| Crystal | Space group | Case | Functional | Result |
|---|---|---|---|---|
| Ti2MoAu | Fm-3m | - | sX-LDA | near-Fermi-level density of states (DOS, window half-width ≈ 0.2 eV) 0.803 states/eV per atom; average vF 3.803 10⁵ m/s |
| NbCoMo4 | Cmm2 | +2.4% biaxial strain in the (001) plane, other dimensions held | DFT-r2SCAN | near-Fermi-level density of states (DOS, window half-width ≈ 0.2 eV) 0.771 states/eV per atom; strain energy Es 29.23 meV atom⁻¹; average of the two in-plane principal stresses (tension taken as positive) 12.16 GPa |
| Co2Al2Si | P-3m1 | -1% uniaxial strain along [0001] | DFT-HSE06 | near-Fermi-level density of states (DOS, window half-width ≈ 0.2 eV) 0.428 states/eV per atom; strain energy Es 0.985 meV atom⁻¹; applied uniaxial stress (σ > 0 for tension) -2.721 GPa |
| Ti4Ni3 | P6/mmm | - | DFT-PBEsol | near-Fermi-level density of states (DOS, window half-width ≈ 0.2 eV) 0.990 states/eV per atom; polycrystalline shear modulus in the Voigt-Reuss-Hill approximation 84.93 GPa; Hill Young's modulus EH 218.3 GPa; elastic stiffness constant C11 326.4 GPa; elastic stiffness constant C12 102.5 GPa; elastic stiffness constant C13 97.65 GPa |
| Y3AlN | Pm-3m | +1.6% biaxial strain in the (111) plane | TM | near-Fermi-level density of states (DOS, window half-width ≈ 0.2 eV) 0.419 states/eV per atom; strain energy Es 6.763 meV atom⁻¹; average of the two in-plane principal stresses (tension taken as positive) 3.164 GPa |
| YPtAu2 | I4/mmm | - | r2SCAN+SOC | near-Fermi-level density of states (DOS, window half-width ≈ 0.2 eV) 0.364 states/eV per atom; average vF 6.041 10⁵ m/s |
| BaCaMg | I4mm | on the lattice of BaCaZn | DFT-PBEsol | near-Fermi-level density of states (DOS, window half-width ≈ 0.2 eV) 1.092 states/eV per atom; average vF 3.217 10⁵ m/s; unscreened plasma energy averaged over polarisation directions 3.389 eV; ħω_p,ab 3.595 eV; unscreened plasma frequency along c 2.937 eV; direction-averaged ρλ 16.49 10⁻¹⁶ Ω m² |
| ZrZnAg | I4mm | - | DFT-PBEsol | near-Fermi-level density of states (DOS, window half-width ≈ 0.2 eV) 0.919 states/eV per atom; average vF 4.234 10⁵ m/s; unscreened plasma energy averaged over polarisation directions 5.661 eV; ħω_p,ab 6.035 eV; unscreened plasma frequency along c 4.827 eV; direction-averaged ρλ 7.708 10⁻¹⁶ Ω m² |
| Zr2TiAg | P4/mmm | - | WC | near-Fermi-level density of states (DOS, window half-width ≈ 0.2 eV) 0.819 states/eV per atom; average vF 2.635 10⁵ m/s |
| Cu3Au-type TiPt3 | - | +1% uniaxial strain along [111] | DFT-r2SCAN | near-Fermi-level density of states (DOS, window half-width ≈ 0.2 eV) 0.359 states/eV per atom; average vF 2.772 10⁵ m/s; strain energy Es 1.706 meV atom⁻¹; applied uniaxial stress (σ > 0 for tension) 3.606 GPa |
| Al4BNSb4 | R3m | - | r2SCAN+SOC | near-Fermi-level density of states (DOS, window half-width ≈ 0.2 eV) 0.103 states/eV per atom |
| Ca3Si5 | P-62m | - | r2SCAN+D3(BJ) | near-Fermi-level density of states (DOS, window half-width ≈ 0.2 eV) 0.349 states/eV per atom |
| LaCuSn3 | I4mm | - | DFT-PBEsol | near-Fermi-level density of states (DOS, window half-width ≈ 0.2 eV) 0.467 states/eV per atom; unscreened plasma energy averaged over polarisation directions 5.140 eV; ħω_p,ab 5.974 eV; unscreened plasma frequency along c 2.806 eV; direction-averaged ρλ 14.94 10⁻¹⁶ Ω m²; (ρλ)_ab 11.49 10⁻¹⁶ Ω m² |
| SrPdIn | P-6m2 | - | vdW-DF3-opt1 | near-Fermi-level density of states (DOS, window half-width ≈ 0.2 eV) 0.663 states/eV per atom; average vF 5.574 10⁵ m/s |
| TiNbMoZn | P4mm | - | DFT-r2SCAN | near-Fermi-level density of states (DOS, window half-width ≈ 0.2 eV) 0.815 states/eV per atom; average vF 2.865 10⁵ m/s; unscreened plasma energy averaged over polarisation directions 4.154 eV; ħω_p,ab 4.248 eV; unscreened plasma frequency along c 3.960 eV; direction-averaged ρλ 11.25 10⁻¹⁶ Ω m² |
| Ti2InC MAX phase | - | -2.25% uniaxial strain along [0001] | r2SCAN-L | near-Fermi-level density of states (DOS, window half-width ≈ 0.2 eV) 0.317 states/eV per atom; strain energy Es 6.332 meV atom⁻¹; applied uniaxial stress (σ > 0 for tension) -5.636 GPa |